formula & space group & case & functional & remark & result \\
\hline
GaAs & - & substitutional C on the As site paired with substitutional Si on the Ga site, in its lowest form at each charge & HSE & - & change in defect formation energy at -1.5% volumetric strain under hydrostatic deformation, charge state 0 -233 meV; change in defect formation energy at +1.5% volumetric strain under hydrostatic deformation, charge state 0 224 meV; formation energy relative to the unstrained crystal at -2% biaxial strain in the (001) plane, most stable orientation, defect charge 0 -361 meV; formation energy relative to the unstrained crystal at +2% biaxial strain in the (001) plane, most stable orientation, defect charge 0 339 meV; formation energy at -1% strain under [110] uniaxial stress relative to the unstrained crystal, charge state 0, energetically most favourable orientation -92 meV; formation energy at +1% strain under [110] uniaxial stress relative to the unstrained crystal, charge state 0, energetically most favourable orientation 79 meV \\
rhombohedral AlLaO₃ & - & substitutional Hf on the Al site paired with an interstitial H atom, in its lowest form at each charge & HSE & rough, as the host's stress is far from linear; not checked against measurements & change in defect formation energy at -1.5% volumetric strain under hydrostatic deformation, charge state 0 390 meV; change in defect formation energy at +1.5% volumetric strain under hydrostatic deformation, charge state 0 -374 meV; ΔE_form (+2% biaxial strain, (001) plane, q = 0) -792 meV; formation energy at -1% strain under [100] uniaxial stress relative to the unstrained crystal, charge state 0, energetically most favourable orientation 32 meV \\
ZnO & - & substitutional vanadium on the Zn site, in its lowest form at each charge & HSE & not checked against measurements & change in defect formation energy at -1.5% volumetric strain under hydrostatic deformation, charge state +1, Fermi level at the VBM 35 meV; change in defect formation energy at +1.5% volumetric strain under hydrostatic deformation, charge state +1, Fermi level at the VBM -34 meV; strain-induced shift in formation energy under -2% in-plane biaxial strain on (001), q = +1, EF = E_VBM 94 meV; strain-induced shift in formation energy under +2% in-plane biaxial strain on (001), q = +1, EF = E_VBM -105 meV; change in defect formation energy at -1% strain under uniaxial stress along [100] for charge state +1, most favorable orientation, Fermi level at the VBM 31 meV; change in defect formation energy at +1% strain under uniaxial stress along [100] for charge state +1, most favorable orientation, Fermi level at the VBM 2 meV \\
Si & - & Au on a lattice site paired with Bi on a lattice site, in its lowest form at each charge & HSE & - & change in defect formation energy at -1.5% volumetric strain under hydrostatic deformation, charge state -1, Fermi level at the VBM 172 meV; change in defect formation energy at +1.5% volumetric strain under hydrostatic deformation, charge state -1, Fermi level at the VBM -170 meV; formation energy shift for q = -1 at EF = EV under -2% in-plane biaxial strain on (001), energetically preferred orientation 101 meV; formation energy shift for q = -1 at EF = EV under +2% in-plane biaxial strain on (001), energetically preferred orientation -560 meV; change in defect formation energy at -1% strain under uniaxial stress along [110] for charge state -1, most favorable orientation, Fermi level at the VBM -58 meV; change in defect formation energy at +1% strain under uniaxial stress along [110] for charge state -1, most favorable orientation, Fermi level at the VBM -155 meV \\
theta-Al₂O₃ & - & substitutional Ga on the Al site paired with substitutional Si on the Al site, in its lowest form at each charge & HSE & not checked against measurements & change in defect formation energy at -1.5% volumetric strain under hydrostatic deformation, charge state +1, Fermi level at the VBM 13 meV; change in defect formation energy at +1.5% volumetric strain under hydrostatic deformation, charge state +1, Fermi level at the VBM -14 meV; strain-induced shift in formation energy under -2% in-plane biaxial strain on (001), q = +1, EF = E_VBM 48 meV; strain-induced shift in formation energy under +2% in-plane biaxial strain on (001), q = +1, EF = E_VBM -53 meV; ΔEf (q = +1, EF = E_VBM) at -1% strain under uniaxial stress along [100] 15 meV; ΔEf (q = +1, EF = E_VBM) at +1% strain under uniaxial stress along [100] -17 meV \\
ZrHfO₄ & Pc & substitutional N on the O site paired with substitutional Y on the Hf site, an ordered alloy, in its lowest form at each charge & HSE & the supercell may bias an open shell's anisotropy; not checked against measurements & change in defect formation energy at -1.5% volumetric strain under hydrostatic deformation, charge state +3, Fermi level at the VBM 290 meV; change in defect formation energy at +1.5% volumetric strain under hydrostatic deformation, charge state +3, Fermi level at the VBM -304 meV; strain-induced shift in formation energy under -2% in-plane biaxial strain on (001), q = +3, EF = E_VBM 515 meV; strain-induced shift in formation energy under +2% in-plane biaxial strain on (001), q = +3, EF = E_VBM -578 meV; ΔEf (q = +3, EF = E_VBM) at -1% strain under uniaxial stress along [100] 132 meV; ΔEf (q = +3, EF = E_VBM) at +1% strain under uniaxial stress along [100] -129 meV \\
GaN & - & substitutional Fe on the Ga site paired with substitutional O on the N site, in its lowest form at each charge & HSE & not checked against measurements & change in defect formation energy at -1.5% volumetric strain under hydrostatic deformation, charge state 0 51 meV; change in defect formation energy at +1.5% volumetric strain under hydrostatic deformation, charge state 0 -52 meV; ΔE_form (-2% biaxial strain, (001) plane, q = 0) 102 meV; ΔE_form (+2% biaxial strain, (001) plane, q = 0) -150 meV; formation energy at -1% strain under [100] uniaxial stress relative to the unstrained crystal, charge state 0, energetically most favourable orientation 19 meV; formation energy at +1% strain under [100] uniaxial stress relative to the unstrained crystal, charge state 0, energetically most favourable orientation -27 meV \\